Simulation summary

[DFT-r2SCAN] cubic silicon (space group Fd3̄m, No. 227), Nb on Si's site at the perfect 60° dislocation, Burgers vector 1/2⟨110⟩, line along ⟨110⟩, glide plane (111), core structure: glide set, with a 5/7 ring and its core atoms paired along the line, one defect per 15.4 Å of line: nearest-neighbor distance of Nb at the dislocation core, charge state +1 = 2.49 angstrom, q_Löwdin(Nb) at the dislocation core, defect charge q = +1 = 0.38 e, core-centre distance of the minimum-energy site, charge +1 = 1.6 angstrom, excess Voronoi cell volume in the defect-free core at its preferred segregation site (charge state +1) = 2.6 %